Calculated properties

the first transition state in the aqueous oxidation of the Si-H bond of SiH(SiH3)2-H (a cluster model of silicon) by HO2⁻ (2 further explicit waters, etchant at 1 mol/L, multistep oxidation; at this point: Si-O forms) was studied in ωB97M-V/SMD//B3LYP-D4, where its Si(central)–H(leaving) Wiberg index equals 0.84, its intrinsic atomic orbital partial charge on the central silicon atom equals 0.28 e, its IAO-derived partial atomic charge on the H being displaced equals -0.22 e and its Wiberg bond order of the Si–O bond being formed equals 0.17.

Within PBEsol ΔSCF on r2SCAN+rVV10 geometries, a surface Ga atom (bonded to 4 O, and to O of the adsorbate; 1.1 Å below the adsorbate-free surface's top heavy atom) beside the adsorbed product of the step O-TiCl3* + H2O → O-TiCl2(OH)* + HCl (earlier: TiCl4 binds at O-H and loses Cl as HCl) on InGaZnO4 (amorphous, 6.9 surface OH per nm²) (surface coverage 0.86 nm⁻²) (remark: its lab check passed, but had no case like this; one small patch, and a learned potential made the glass; the surface is metastable, as it has a lower form; its calibration, in a metal, may not carry over; the product may have lower forms) is found to have a BE(Ga 2p3/2) relative to E_vac of the surface prior to adsorption (single-line experimental calibration) of 1121.89 eV.

A Cl atom (bonded to Si, and to Hf of the surface) of intact adsorbed SiMe3Cl on clean m-HfO2(001) (surface coverage 0.95 nm⁻²) was studied in PBEsol ΔSCF on r2SCAN+rVV10 geometries (remark: its lab check passed, but had no case like this; the surface is metastable, as it has a lower form; at best metastable, as a reacted form is lower; a bond of the surface opens), where its BE(Cl 2p3/2) relative to E_vac of the surface prior to adsorption (single-line experimental calibration) equals 206.24 eV.

Within ωB97X-D3(BJ), gaseous ZrCl3(hfac)⁺ (doublet, cation of: trichloro(hexafluoroacetylacetonato)zirconium) is found to have a Zr Hirshfeld charge of 0.78 e, a least positive Hirshfeld partial charge among the chlorine atoms of -0.06 e, a most positive Hirshfeld charge on a single Cl atom of 0.07 e, a net Hirshfeld charge on the coordinated hfac of 0.14 e, a Hirshfeld spin population on the Zr atom of 0.00 and a lowest spin population on an individual chlorine atom from Hirshfeld analysis of 0.00.

A substitutional Zr impurity at the W site in tungsten mononitride (WN) in Pm-3m, #221 was studied in r²SCAN (remark: not checked against measurements), where its solution energy of Zr relative to bulk Zr and bulk W equals -0.87 eV.

Within RPBE//r2SCAN+rVV10, the etch step CF4(g) → CF2 (on 1 N) + 2 F (each on 1 Si), with the surface's Si-N formed (CF4 breaking its C-F bond) on clean (0001) facet of β-Si3N4 (1.50 nm² surface cell) (remark: not checked against measurements; the surface is metastable, as it has a lower form) is found to have a forward activation barrier starting from the adsorbed reactant of 0.41 eV, a TS energy relative to separated reactants of 0.73 eV, a reverse activation energy of 4.45 eV and an overall energy barrier (largest energy rise from any state to any later state) of 0.73 eV.

ZnO (P63mc) with P on 6.25% of the Zn sites (2.6×10²¹ cm⁻³) (periodic array of neutral dopants, at the undoped r2SCAN lattice, site symmetry m, no spin-orbit coupling) was studied in TASK on r2SCAN geometries (remark: not checked against measurements), where its VBM shift upon doping, with host-core alignment equals -0.014 eV, its fraction of spectral weight preserved at the valence band edge equals 62 %, its percentage contribution of phosphorus to the valence band maximum (VBM) equals 0.9 %, its CBM shift upon doping, with host-core alignment equals 0.393 eV, its CBM spectral weight equals 74 % and its fraction of the conduction band edge state on phosphorus equals 8.7 %.

Within LAK on r2SCAN geometries, an O atom (bonded to 4 In; 2.93 Å from the defect) at an O vacancy (charge 0; the missing O was bonded to 3 In and 1 Zn; nearest metals In at 1.7 Å, In at 2.2 Å, Zn at 2.3 Å, In at 2.7 Å and Zn at 3.4 Å) in amorphous In-Zn-O with In:Zn = 2:1 (remark: such values missed their lab check; a learned potential made the glass; it may ionize in a larger cell) is found to have a C_Q(¹⁷O) of 2.98 MHz.

a free-standing (0001) film of 6 cation layers cut from wurtzite (P63mc) ZnO (2×2 cell, with 4 × (F⁻ added on the positive face and H⁺ added on the negative face) per 36 Å² cell) was studied in r2SCAN on r2SCAN+rVV10 geometries (remark: not checked against measurements; the relaxation didn't fully converge; unsure, as the film's gap is nearly or fully closed in r2SCAN+rVV10; without spin, though a triplet is lower in r2SCAN+rVV10; includes the effect of the field from its faces' net charge; the bare film is only metastable), where its reaction energy relative to the bare film per pair of charges added to the surfaces, with uptake of HF (negative if favorable) equals -1.052 eV.

Within rev-vdW-DF2, the band of the Mo-O stretch of O bonded to two Al and Mo (mixed with the Al-O stretch of OH bonded to two Al; Al-O stretch of O bonded to two Al and Mo; one mode per cell) at the reacting site after the step O-H* + MoOCl4 → O-MoOCl3* + HCl on hydroxylated α-Al2O3(0001) slab bearing 15.3 bridging OH per square nanometer of surface (cell area 1.4 nm²) (remark: such values missed their lab check in r2SCAN+rVV10; the product may have lower forms; less sure, as it couples to atoms that were held) is found to have a harmonic frequency of 725 cm-1.

MgZnO2:Ge (space group Pmc2₁) with Ge substituting 6.25% of Mg, [Ge_Mg] = 1.3×10²¹ cm⁻³ (long-range-ordered alloy, regularly spaced neutral dopants, constrained to the pristine r2SCAN cell, no SO coupling) was studied in r²SCAN (remark: not checked against measurements; the valence band edge is ill-defined), where its calculated centroid of the lowest in-gap impurity band above the VBM equals 0.13 eV, its calculated lowest in-gap impurity band, lower edge relative to the valence band maximum equals 0.04 eV, its calculated top of the lowest impurity band in the band gap, measured from the valence band maximum equals 0.21 eV, its lowest in-gap IB filling equals 100 %, its Ge weight of the lowest impurity band in the band gap equals 0.0 % and its Ge-neighbor fraction of the lowest IB in the gap equals 20 %.

O hopping between interstitial positions in zirconium nitride (ZrN) in Fm-3m, #225 was studied in RPBE on rescaled r2SCAN geometries (remark: not checked against measurements), where its migration energy for three-dimensional diffusion excluding zero-point energy equals 2.15 eV and its Em for 3D diffusion (incl. r2SCAN ZPE) equals 2.11 eV.

Within LAK ΔSCF on r2SCAN geometries, an In atom (with a share of the trapped electrons; neighbours O at 2.14, 2.17, 2.21 and 2.22 Å; nearest metal Ga at 2.75 Å; 3.59 Å from the defect) at an O vacancy holding one H (charge -1; as H on metal; the missing O was bonded to 1 In and 2 Ga; nearest metals In at 1.9 Å, Ga at 2.0 Å, Ga at 2.8 Å, Ga at 3.5 Å and Ga at 3.6 Å) in amorphous In-Ga-O with In:Ga = 1:5 (remark: not checked against measurements; a learned potential made the glass; it may ionize in a larger cell; metals trap two of the electrons, and in HSE06 such forms are almost never as stable as charge +1; without the cell's charged background, about 0.2 eV higher per unit of positive charge) is found to have a XPS chemical shift ΔEb of the In 3d level relative to its mean in the defect-free film of -1.07 eV.

An O atom (bonded to 2 Ga and 1 Zn; 2.71 Å from the defect) at an O vacancy holding one H (charge +1; as H on metal; the missing O was bonded to 3 Ga; nearest metals Ga at 1.6 Å, Ga at 1.9 Å, Ga at 2.3 Å, Ga at 3.2 Å and Ga at 3.6 Å) in amorphous Ga-Zn-O with Ga:Zn = 5:1 was studied in LAK on r2SCAN geometries (remark: such values missed their lab check; a learned potential made the glass; includes a lasting rearrangement of the glass), where its C_Q(¹⁷O) equals 5.79 MHz.

Within r2SCAN+rVV10, wurtzite-type GaN with magnesium substituted on 16.7% and germanium on 16.7% of the cation sites (unstressed, one Ga32Mg8Ge8N48 SQS, uniform polarity inversion across the flat-layer hexagonal state) is found to have a mean anion–cation relative displacement of 1.267 Å and an average effective charge carried by an anion during switching of -2.99 e.

Within HSE06, an In–Be defect pair (In_Ga–Be_Ga) in monoclinic gallium oxide (charge 0, spin 1/2, on the Ga site with 4 O at a mean 1.84 Å and the Ga site with 6 O at a mean 2.00 Å, about C1 symmetry, nucleus: In with 6 O at 2.06 to 2.22 Å, part of the defect, 2.22 Å from the atom with the most spin) (remark: the isotropic part lacks core polarization) is found to have an A(¹¹⁵In) principal value (smallest in magnitude) of -73.4 MHz, a ¹¹⁵In A-tensor principal component (middle in magnitude) of -74.4 MHz and a principal ¹¹⁵In hyperfine coupling constant of largest magnitude of -82.9 MHz.

Within r2SCAN + T-matrix and Boltzmann transport, interstitial Ti in wurtzite AlN in P63mc (charge +2, 2 unpaired electrons, no free-carrier scattering, 1e20 defects/cm³) (remark: this method missed its lab check on dopants that give free carriers; the defect's scattering is probably a little low; leaves out scattering by the defect's spin or reorientation) is found to have an average phonon-defect relaxation rate 1/τ at 2 THz, force-constant change only of 0.38 ns⁻¹, an average phonon-defect relaxation rate 1/τ at 3 THz, force-constant change only of 2.7 ns⁻¹, an average phonon-defect relaxation rate 1/τ at 4 THz, force-constant change only of 17 ns⁻¹, an average phonon-defect relaxation rate 1/τ at 6 THz, force-constant change only of 89 ns⁻¹, an average phonon-defect relaxation rate 1/τ at 8 THz, force-constant change only of 150 ns⁻¹ and an average phonon-defect relaxation rate 1/τ at 12 THz, force-constant change only of 220 ns⁻¹.

Within harmonic transition-state theory on RPBE//rev-vdW-DF2, the reaction Al(N(CH3)2)3* → Al(N(CH3)2)2* + N(CH3)2* on Al-terminated RuAl(100) precovered with 5.0 Cl per nm² (1.61 nm² cell) (remark: the layer rearranges into a higher form than its reference, and a lower one may exist; may be too fast, as any rise to the separated fragments isn't counted) is found to have a log₁₀ of the forward rate constant kf (s⁻¹) at 200 °C of -6.0, a log₁₀ of the forward rate constant kf (s⁻¹) at 300 °C of -2.7 and a log₁₀ of the forward rate constant kf (s⁻¹) at 400 °C of -0.4.

gaseous Ti(MeCp)H3⁻ (doublet, anion of: trihydrido(methylcyclopentadienyl)titanium) was studied in ωB97X-D3(BJ), where its center-to-ligand d_min(Ti–C) equals 2.351 Å, its largest Ti–C separation between centre and ligand equals 2.471 Å, its center-to-ligand d_min(Ti–H) equals 1.793 Å, its largest Ti–H separation between centre and ligand equals 1.820 Å, its smallest H–Ti–H bond angle equals 99 deg and its maximum H-Ti-H angle equals 109 deg.

Within PBEsol, zb-ZnO:Ge with Ge on 2.08% of cation sites and compensating cation vacancies on 2.08% (cell and ions relaxed to zero stress, single Zn46GeO48 SQS cell) (remark: the same calculation in HSE06 missed its lab check) is found to have a calculated bandgap (counting any defect levels) of 0.5 eV.

A H–vacancy defect pair (H_i–Va_O) in zircon (ZrSiO4) (charge -2, spin 1/2, about C1 symmetry, nucleus: H with 2 Zr at 1.87 to 2.02 Å, 1 Si at 2.01 Å and 1 O at 2.12 Å, part of the defect, 1.87 Å from the atom with the most spin) was studied in HSE06, where its ¹H isotropic hyperfine coupling constant equals -12.9 MHz, its electron–nuclear dipolar coupling A_dip of ¹H (A∥ = A_iso + 2A_dip) equals -6.08 MHz, its net unpaired spin inside the atomic Voronoi polyhedron equals 0.113 electrons, its PAW-sphere s spin population of the atom equals -0.003 electrons and its net p-electron spin within the atom's projector augmented-wave sphere equals 0.002 electrons.

Within r²SCAN, Ru at a Ni site of the [001] Σ5 (210) symmetric tilt grain boundary in C1 (CaF2-type) NiSi2 (solute on the Ni site 3.0 Å away from the interface plane, boundary area of 1.30 nm² per solute atom) (remark: not checked against measurements) is found to have an E_seg relative to a substitutional site in bulk NiSi2 (negative if bound) of 0.06 eV.

The etch step (*N)(*O)2Si(NH2) + H2O(g) → (*N)(*O)2Si(OH) + NH3(g) (H2O replacing NH2) on a-Si2N2O (1.7 NH2 nm⁻², 3.4 OH nm⁻², 3.4 NH nm⁻²) (Si site with initial bond lengths Si-O 1.63, 1.64 Å and Si-N 1.71, 1.72 Å, breaking the 1.71 Å bond, 1.18 nm² cell) was studied in transition-state theory on r2SCAN+rVV10 (remark: this method missed its lab check on barriers; its edge-sharing tetrahedra may be unusually reactive; one patch of a glass that a learned potential made; one site of one small amorphous model; the surface is metastable, as it has a lower form), where its log base 10 of the number of barrier crossings per second per open site from the gas at 250 °C and 1 Torr equals -2.8, its log base 10 of the number of barrier crossings per second per open site from the gas at 600 °C and 1 Torr equals -1.0, its log10 of the rate constant in s⁻¹ for passage from the adsorbed state through the TS at 25 °C equals -8.7, its log10 of the rate constant in s⁻¹ for passage from the adsorbed state through the TS at 250 °C equals 0.6 and its log10 of the rate constant in s⁻¹ for passage from the adsorbed state through the TS at 600 °C equals 5.5.

A Ta atom (in C8H24N4Ta; bonded to 4 N, and to Ge of the surface) of reacted Ta(NMe2)5 (split into C8H24N4Ta (on Ge) and C2H6N (on Ge)) on bare Ge(100) slab with p(2×2) dimer buckling (surface coverage 0.78 nm⁻²) was studied in r2SCAN ΔSCF on r2SCAN+rVV10 geometries (remark: not checked against measurements; other products may be lower; less sure for a transition metal in a compound), where its initial-state part of the Ta 4f7/2 shift (relative to Ta bonded to 5 N in gaseous Ta(NMe2)5) equals 1.65 eV.